Simulation summary

With PBE, we obtain for magnesium-site bismuth (site 2 of 2) in Mg2CdZn3S6 in P3m1 (1 in 6) a lattice constant a of 3.983 Å, a lattice constant c of 19.74 Å, a mean distance from the doped site to its 4 nearest neighbours of 2.800 Å and a change in volume per atom of 2.106 %. With PBE, we obtain for PtCu2Al2(001) surface in C2/m (4.5 Å film) a computed band gap of 0.00 eV. Calculations on Ga substituting for Si in Co2FeSi in Fm-3m (1 in 8) with PBE yield a lattice constant a of 5.634 Å, a mean distance from the doped site to its 8 nearest neighbours of 2.486 Å and a change in volume per atom of 0.755 %. With PET-MAD-S 1.6 (machine-learned potential), we obtain for a neutral gallium antisite on the aluminum site (site 2 of 2) in ordered In0.125Ga0.25Al0.625N in P-42m (32-atom cell, from the pure elements) a formation energy of 1.93 eV. With PBE, we obtain for Sb2SSeTe(010) surface in P21/m (8.1 Å film) a surface energy of 0.24 J/m2. With SevenNet-0 (machine-learned potential), we obtain for a neutral zirconium vacancy defect (site 2 of 2) in ordered ZrGe0.5Si0.5O4 in I-4 (24-atom cell, from the pure elements) a formation energy of 15.99 eV. With r2SCAN+D3(BJ), we obtain for selenium-site sulfur (site 2 of 2) in AlSe in P-6m2 (1 in 16) a lattice constant a of 3.730 Å, a lattice constant c of 16.38 Å, a mean distance from the doped site to its 3 nearest neighbours of 2.332 Å and a change in volume per atom of -0.844 %. Calculations on a two-dimensional crystal of LiSbO2 in P4mm (4 layers) with HSE06@PBE yield a computed smallest direct gap of 2.553 eV. Calculations on Al2B3N5 in Imm2 with PBEsol yield a mean electronic relative permittivity of 4.832 and a long-wavelength refractive index (mean over directions) of 2.198. With PBEsol, we obtain for hexagonal close-packed Re(11-20) surface (5.5 Å film) a work function of 4.22 eV. Experimentally, it has a work function of 5.08 eV (single crystal, (11-20) face, clean surface, field emission). With PBEsol, we obtain for the (010) surface of GeSiO4 in Pc (5.1 Å film) an electron affinity of 4.04 eV. Calculations on BaSrCuO3 in Pmmn with PBE yield a lattice constant a of 3.686 Å, a lattice constant b of 4.082 Å, a lattice constant c of 12.92 Å, a density of 5.748 g/cm³, a mean distance to the nearest neighbour of 2.171 Å and a shortest distance between two atoms of 1.932 Å. With PBE+D3(BJ), we obtain for AlN(110) surface in F-43m (4.7 Å film) (remark: doubtful: it includes the strain energy of another functional's geometry) a surface energy of 2.70 J/m2. With HSE06@PBE, we obtain for Zn3AlGaO6 in R3m a computed widest gap near the Fermi level of 2.935 eV and a computed gap between filled and empty levels of 2.935 eV. Calculations on the (110) surface of Cu in Fm-3m (6.3 Å film) with PBEsol (remark: doubtful) yield a density of states within about 0.2 eV of the Fermi level of 0.281 states/eV per atom. Calculations on ordered Sn0.5Ge0.5S in Pmc21 with PET-OMAD-S (machine-learned potential) (remark: doubtful: it includes the strain energy of another functional's geometry) yield a formation energy of -0.40 eV/atom.